According to DFT-HSE06, the hydrogen-vacancy pair (H_{i}–Vac_{N}) in h-boron nitride (at the measured lattice, charge -1, spin 1/2, about Cs symmetry, nucleus: B with 3 N at 1.42 to 1.46 Å, 2.62 Å from the atom with the most spin, mean of 2 alike) (remark: in a test radical the isotropic part was over 25% off the all-electron value) has a ¹¹B Fermi contact term A_iso of 1.50 MHz and a ¹¹B anisotropic hyperfine constant b (A∥ = a + 2b) of 1.13 MHz.